First-principles data

## Zr2Si3C3Sn2 [No. 160]
DFT (r2SCAN) results
formation enthalpy: 0.47 eV atom⁻¹

## SrAuSi3 [No. 107]
PET-MAD-S 1.6 (machine-learned potential) results
formation enthalpy: -0.36 eV atom⁻¹

## RuPdNi2Si2Ge2 [No. 6]
DFT (LDA) results
remark: doubtful: it includes the strain energy of another functional's geometry
formation enthalpy: -0.49 eV atom⁻¹

## Ti5Mn2C3 [R-3m]
DFT (PBE) results
formation enthalpy: -0.45 eV atom⁻¹

## ScInN2 [No. 166]
PET-OMat-S+D3(BJ) (machine-learned potential) results
formation enthalpy: -0.99 eV atom⁻¹

## Ti4FeIr2Cu [R-3m]
DFT (PBE) results
remark: doubtful: it includes the strain energy of another functional's geometry
formation enthalpy: -0.58 eV atom⁻¹

## HfWSi [No. 156]
DFT (PBEsol) results
formation enthalpy: 0.01 eV atom⁻¹

## KTlBr2 [No. 164]
DFT (LDA) results
formation enthalpy: -1.45 eV atom⁻¹

## CaHfTa2O8 [No. 3]
DFT (PBE) results
formation enthalpy: -3.14 eV atom⁻¹

## Ag3Sb [No. 187]
PET-OMAD-S (machine-learned potential) results
formation enthalpy: 0.15 eV atom⁻¹
experiment: Ag3Sb (phase not stated): formation enthalpy = -23 kJ/mol, or -0.0596 eV/atom (298 K)

## Hf2SnGeO8 [No. 3]
revTPSS results
remark: doubtful: it includes the strain energy of another functional's geometry
formation enthalpy: -2.53 eV atom⁻¹

## CrPS4 [C2/m]
rVV10 results
formation enthalpy: -0.55 eV atom⁻¹

## In2Ga2AlAs5 [No. 160]
DFT (PBEsol) results
formation enthalpy: -0.26 eV atom⁻¹

## InGaAs2 [P3m1]
MS2 results
remark: doubtful: it includes the strain energy of another functional's geometry
formation enthalpy: -0.25 eV atom⁻¹

## NbWSi4 [No. 38]
DFT (PBE) results
formation enthalpy: -0.17 eV atom⁻¹

## Pb2Ge3Si3 [Cm]
PW91 results
formation enthalpy: 0.22 eV atom⁻¹

## Sn2SSe [No. 166]
DFT (PBE) results
formation enthalpy: -0.41 eV atom⁻¹

## W2SiGe [No. 47]
DFT (r2SCAN) results
formation enthalpy: 0.43 eV atom⁻¹

## LaScAl2O6 [I-42m]
DFT (r2SCAN) results
formation enthalpy: -3.54 eV atom⁻¹

## PbFe2HfO6 [R32]
WC results
remark: not the ground state; doubtful: it includes the strain energy of another functional's geometry
formation enthalpy: -1.88 eV atom⁻¹

## GaSc2N3 [No. 164]
DFT (PBEsol) results
formation enthalpy: -1.43 eV atom⁻¹

## Hf2ZrN2 [No. 166]
DFT (PBE) results
formation enthalpy: -1.47 eV atom⁻¹

## ZrHfO4 [P21212]
MS2 results
remark: doubtful: it includes the strain energy of another functional's geometry
formation enthalpy: -3.66 eV atom⁻¹

## PbMg4SeTe4 [No. 160]
DFT (PBEsol) results
formation enthalpy: -0.73 eV atom⁻¹